Computed values

Y2Sc3Al2N7 (R3m), Si substituting for N (site 2 of 7), 4.76% Si by GGA-PBEsol → lattice constant a 3.199 Å, lattice constant c 54.96 Å, mean distance from the doped site to its 6 nearest neighbours 2.476 Å, change in volume per atom 3.135 %
Th₂SiGe (Pmc2₁, orthorhombic), neutral germanium interstitial (Geᵢ), calculated in a cell of 32 atoms by GGA-PBEsol → density of states within about 0.4 eV of the Fermi level 0.707 states/eV per atom
Ga₂AlN₃ (P3m1, trigonal), neutral antisite aluminum on the gallium sublattice (Al_Ga) (site 1 of 4), pure-element reservoirs, 48-atom supercell by GGA-PBEsol → defect formation energy -1.78 eV
GeSc2SeTe3 (Imm2), (100) surface, 11.4 Å film by PW91 → ionization energy 4.77 eV
GaAlBi₂(112̄0) surface (P3m1, trigonal), 6.7 Å thick by RPBE (remark: doubtful: it includes the strain energy of another functional's geometry) → surface energy 0.20 J/m2
Hg₆SeTe₅(010) surface (Cm, monoclinic), 6.8 Å thick by GGA-PBEsol → ionization energy 4.98 eV
TaWC(112̄0) surface (P3m1, trigonal), 4.6 Å thick by GGA-PBEsol → work function 3.89 eV
AlBN₂(112̄0) surface (R3m, rhombohedral), 7.1 Å thick by GGA-PBEsol → electron affinity 2.88 eV